Computed values

a substrate-free Hf0.5Zr0.5O2 film with a thickness of 8 cation layers, cut parallel to the (101) plane of the polar Pca21 crystal (polar axis c, Hf and Zr in alternate planes, with 1 × (3 O replaced by 2 N) on each face per 37 Å² cell, faces named by its polarization as cut) was studied in one-shot HSE06 on r²SCAN+rVV10 orbitals and geometries (remark: not checked against measurements), where its energy of the crystal that it was cut from relative to the bulk monoclinic (P21/c) phase equals 66.1 meV per cation.